At the MACE-MPA-0 (machine-learned potential) level, indium aluminum phosphide (In₅Al₃P₈) in Cm, no. 8 shows a V/N of 24.2 Å³ per atom.
At the SCAN+rVV10 level, Li2Ba2BiAs in P-6m2 shows an orientationally averaged effective hole mass (harmonic average) of 0.258 m_0.
According to r2SCAN, BeHg2Cd2S5 in Imm2 has an orientationally averaged effective hole mass (harmonic average) of 0.310 m_0.
At the HSE06 level, Y₂GaAg intermetallic in Fm-3m, no. 225 shows a DOS near E_F (about ±0.2 eV) of 0.475 states/eV per atom and a ⟨v_F⟩ of 4.307 10⁵ m/s.
According to HSE06+D3, TeS2 in R-3m (-1% biaxial strain in the (0001) plane) has a lattice strain Δd/d_0 of the (0001) planes of 0.628 %.
At the r2SCAN level, SrCaAuGa intermetallic in R3m, no. 160 (using the SrCaRhGa cell parameters) shows a ρ(300 K) of 48.3 μΩ cm.
At the PBEsol level, hexagonal YPdAl in P-62m shows a formation energy per atom of -0.89 eV atom⁻¹.
At the r2SCAN level, rubidium yttrium thallium telluride (RbY₂TlTe₄) in P-6m2, no. 187 shows a ρ of 5.587 g cm⁻³, a ⟨d_NN⟩ of 3.223 angstrom, a cell length a of 4.475 angstrom, a c of 16.77 angstrom and a mean Te-site bond distance (CN = 3) of 3.107 angstrom.